Simulation summary

HSE03 gives a Cu-on-Pd substitution (CuPd) (site 2 of 2) in orthorhombic Ge2NaPd3 [Imma, no. 74] (1 in 18) a density of states within about 0.4 eV of the Fermi level of 0.190 states/eV per atom.
MS1 gives a Ga-on-Zr substitution (GaZr) in AlB2-type B2Zr (1 in 8) a density of states within about 0.4 eV of the Fermi level of 0.104 states/eV per atom.
r2SCAN meta-GGA predicts that triclinic Ge5P4Pd2Si [P1, no. 1] has a density of states within about 0.4 eV of the Fermi level of 0.118 states/eV per atom and an energy of mixing from PdSi3P2 and PdGe3P2 in the P1 structure of 16.50 meV/atom.
r2SCAN meta-GGA gives a neutral La vacancy (site 1 of 2) in CaLa4Te5 [I4/mmm] (50-atom cell) a density of states within about 0.4 eV of the Fermi level of 0.523 states/eV per atom.